Simulation summary

| Formula | Symmetry | System | Theory | Remark | Result |
|---|---|---|---|---|---|
| TlInF$_{3}$ | #12 | - | GGA-PBEsol | - | calculated smallest direct gap 2.494 eV |
| Nb$_{2}$Ru$_{3}$In(110) | #123 | thickness t = 9.0 Å | WC | - | calculated band gap 0.0 eV |
| RhBiS$_{2}$ | #166 | point defect $\mathrm{Se_{S}}$, 1/14 substitution | GGA-PBEsol | - | substitution energy 0.3 eV |
| SrPb$_{2}$F$_{6}$(001) | #71 | thickness t = 12.4 Å | r²SCAN | - | ionization potential 6.5 eV |
| MnFeAl$_{12}$ | #38 | neutral point defect $\mathrm{V_{Al}}$ (next to 9 Al and 2 Mn), 28 atoms per supercell | BEEF-vdW | - | density of states within about 0.4 eV of the Fermi level 0.388 states/eV per atom; spin polarisation near the Fermi level -14.51 %; net spin moment of the cell 1.394 μB; largest spin moment on one atom 0.980 μB |
| Sc$_{6}$IrO$_{12}$ | #148 | - | DFT-LDA | - | calculated widest gap near the Fermi level 2.522 eV; calculated gap between filled and empty levels 0.230 eV |
| Mn2Zn5 | C2/c | - | GGA-PBEsol | not the ground state | net moment 0.8 μB per atom |
| Ti$_{10}$Ga$_{3}$As$_{3}$ | #189 | - | r2SCAN+SOC | - | density of states within about 0.4 eV of the Fermi level 0.688 states/eV per atom |
| Ti$_{2}$Ni | #227 | point defect $\mathrm{Ag_{Ni}}$, 1/8 substitution | DFT-LDA | - | density of states within about 0.4 eV of the Fermi level 1.479 states/eV per atom |
| HgTeSe$_{2}$ | #12 | sheet, layer count 2 | DFT-LDA | - | calculated band gap 0.6 eV |
| Sc$_{2}$SbSe(001) | #59 | thickness t = 13.8 Å | DFT-LDA | - | density of states within about 0.2 eV of the Fermi level 0.553 states/eV per atom |
| HfSe(100) | #109 | thickness t = 10.6 Å | HSE | - | calculated smallest direct gap 0.353 eV |
| SrPt$_{6}$Ga$_{4}$ | #187 | neutral point defect $\mathrm{C_{i}}$, 33-atom supercell, referenced to the pure elements | rev-vdW-DF2 | doubtful: it includes the strain energy of another functional's geometry | defect formation energy 3.4 eV |
| LaAu$_{10}$Ag$_{2}$ | #2 | point defect $\mathrm{Li_{Ag}}$, 1/4 substitution | r²SCAN | - | lattice constant a 5.518 Å; lattice constant b 7.278 Å; lattice constant c 7.182 Å; mean distance from the doped site to its 10 nearest neighbours 2.725 Å; change in volume per atom -1.256 % |
| NbCo$_{2}$Ni | #166 | - | SevenNet-l3i5 (machine-learned potential) | - | energy of formation -0.2 eV per atom |
| HBiSe$_{2}$O$_{6}$ | - | neutral point defect $\mathrm{V_{O}}$ (site 4 of 6) in a sheet, 30 atoms per supercell | r²SCAN | doubtful | ionization potential 5.2 eV |
| Ru$_{9}$Zn$_{7}$Sb$_{8}$ | #225 | - | PBEsol+DMFT | - | largest lasting moment of a d shell in the paramagnet 0.100 μB; largest instantaneous moment of a d shell 1.406 μB |
| SiO$_{2}$ (silica) | #182 | point defect $\mathrm{Au_{Si}}$, 1/12 substitution | r²SCAN | - | net spin moment of the cell 3 μB; largest spin moment on one atom 0.970 μB |
| Rh$_{2}$Pt$_{9}$Au | #123 | point defect $\mathrm{Co_{Rh}}$, 1/4 substitution | r²SCAN | - | substitution energy -0.5 eV |
| ordered Ga$_{0.6}$Al$_{0.4}$P$_{0.2}$As$_{0.8}$(010) | #8 | thickness t = 6.0 Å | r²SCAN | - | surface energy 0.9 J/m² |
| CuSnBiTe$_{3}$(010) | #11 | thickness t = 8.5 Å | HSE | - | calculated smallest direct gap 1.346 eV |
| Li$_{2}$TaBiO$_{6}$ | #146 | point defect $\mathrm{Ti_{Ta}}$, 1/4 substitution | mBJ | - | net spin moment of the cell 1 μB; largest spin moment on one atom 0.315 μB |
| MoCoGe(001) | #62 | thickness t = 3.5 Å | HSE | doubtful | work function 4.5 eV |
| Zn4P2BrCl | I-4 | - | GGA-PBEsol | - | calculated band gap 1.7 eV |